AlB₂Fe₅Sc₂ (P4/mbm); r²SCAN; local magnetic moment on Sc -0.38 μB; local magnetic moment on Al -0.08 μB; local magnetic moment on B -0.17 μB
C₁₄H₁₁Br₂N (P2₁); r2SCAN with spin–orbit coupling; SOC-induced valence-band spin splitting 7 meV; CB spin splitting 0.00 meV
CsScSe₃Zn (Cmcm); r2SCAN with spin–orbit coupling; SOC-induced valence-band spin splitting 0.00 meV; k-linear spin-splitting coefficient of the valence band 0.00 eV Å; CB spin splitting 0.00 meV; spin-splitting parameter α of the conduction band 0.00 eV Å
BiO₁₂Tl₂W₃ (R3̄m); HSE06; calculated smallest valence-to-conduction band separation at the same k-point 2.06 eV
AgNSc₂Y (P4/mmm); r²SCAN; average net Bader charge per Y atom 1.61 e; average net Bader charge per Sc atom 1.47 e; average net Bader charge per Ag atom -2.50 e; average net Bader charge per N atom -2.07 e
FeRuSi₂Y (I4̄m2); r²SCAN; partial DOS of Y 4d states at E_F per eV and Y atom 0.41; partial DOS of Fe 3d states at E_F per eV and Fe atom 1.05; partial DOS of Ru 4d states at E_F per eV and Ru atom 0.54; partial DOS of Si 3p states at E_F per eV and Si atom 0.12
BCo (I4₁/amd); r²SCAN; partial DOS of Co 3d states at E_F per eV and Co atom 0.61; partial DOS of B 2p states at E_F per eV and B atom 0.12
BiHgRbSr (F4̄3m); r2SCAN+rVV10 shifted to the HSE06 gap; refractive index in the long-wavelength limit 4.03; optical permittivity ε_opt 16.2; real part of the complex refractive index at 589 nm 3.59; direct absorption onset at α = 1 μm⁻¹ 1.28 eV; calculated blueshift of the absorption onset from the bandgap 0.11 eV; direct absorption onset at α = 10 μm⁻¹ 1.34 eV
Ca3NiPd (P21/m); r²SCAN; partial DOS of Ca 3d states at E_F per eV and Ca atom 0.32; partial DOS of Ni 3d states at E_F per eV and Ni atom 0.62; partial DOS of Pd 4d states at E_F per eV and Pd atom 0.055
InLa₂Pd₃Si₄ (P4̄m2); r²SCAN; mean La Bader volume 21.2 Å3; mean Pd Bader volume 20.7 Å3; mean In Bader volume 19.3 Å3; mean Si Bader volume 17.0 Å3
FeSiY (P6̄2m); r²SCAN; maximum spin moment within an atomic sphere 2.86 μB
Al₅La (Cmmm); r²SCAN; shortest Al–Al distance 2.71 angstrom; closest La–Al contact distance 3.11 angstrom
Br₆CuOsTl (P312); r2SCAN+rVV10; saturation magnetization 0.087 T; Fermi-level spin polarization -100 %
Al₅Mg₂ (C2/c); r²SCAN; interband imaginary permittivity ε″ at 0.5 eV 215; interband imaginary permittivity ε″ at 0.75 eV 120; interband imaginary permittivity ε″ at 1 eV 78; interband imaginary permittivity ε″ at 1.25 eV 60; interband imaginary permittivity ε″ at 1.5 eV 40; interband imaginary permittivity ε″ at 2 eV 17
Co₂Ga₂Y (P4/nmm); r²SCAN; plasma frequency ω_p 3.39 eV; root-mean-square Fermi velocity 3.17 ×10⁵ m/s; ρ·λ 14.6 ×10⁻¹⁶ Ω m²; minimum unscreened plasma frequency 2.51 eV; ω_p,max 3.76 eV; resistivity scaling figure of merit ρλ for the best axis 12.0 ×10⁻¹⁶ Ω m²
Ta₂Te₆V (C2/m); r2SCAN+rVV10; mean Ta Bader volume 15.6 Å3; mean V Bader volume 12.1 Å3; mean Te Bader volume 34.1 Å3